DFT results

Within PET-MAD-S 1.6 (machine-learned potential), a neutral missing Al atom (site 1 of 2) in Ti-Cu-Al compound Ti5Cu3Al2 (P3m1) (vs. pure elements, 40 atoms/cell) is found to have a formation energy of 2.04 eV.
Within r2SCAN+rVV10, a neutral Pb interstitial in PbSnSSe (P21/m) (32-atom cell, from the pure elements) (remark: doubtful: it includes the strain energy of another functional's geometry) is found to have a formation energy of 1.94 eV.